Calculated properties

r2SCAN+rVV10 gives hexagonal MgSc4Cl (P-6m2) a net magnetization of 0.33 Bohr magnetons per atom. r²SCAN predicts that tetragonal Y7PbN7 (P4/mmm) has a net magnetization of 0.00 Bohr magnetons per atom. r2SCAN+rVV10 gives trigonal AlP (P-3m1) a net magnetization of 0.00 Bohr magnetons per atom. r2SCAN+rVV10 gives tetragonal AuCs2H2 (I4/mmm) a net magnetization of 0.00 Bohr magnetons per atom. r²SCAN predicts that orthorhombic AlMgGdO4 (Pmc21) (remark: the magnetic order is undecided) has a net magnetization of 0.00 Bohr magnetons per atom. r2SCAN+U predicts that rhombohedral Cu31BiO48 (R3) (remark: the magnetic order is undecided) has a net magnetization of 0.00 Bohr magnetons per atom. r²SCAN gives orthorhombic SnPdNa (Pnma) a net magnetization of 0.00 Bohr magnetons per atom. r²SCAN gives tetragonal Mo3Ta3N4 (P4mm) a net magnetization of 0.00 Bohr magnetons per atom.